Co2 Mn1 P2 Rh1 in No. 31 | DFT-PBE | formation energy from the elements: -0.6 eV atom⁻¹
Tl3CrWCl9 in R3m | DFT-r2SCAN | ρ: 5.18 g cm⁻³ | cohesive energy per atom: 3.33 eV atom⁻¹
Ag1 Na1 O6 Os2 in No. 15 | DFT-r2SCAN | ρ: 7.68 g cm⁻³ | cohesive energy per atom: 4.81 eV atom⁻¹ | DOS at E$_{F}$: 0.044 per eV per atom
F4 Ga1 Tl1 in No. 127 | DFT-r2SCAN | ρ: 6.59 g cm⁻³ | energy relative to competing phases: 9 meV atom⁻¹ | cohesive energy per atom: 4.03 eV atom⁻¹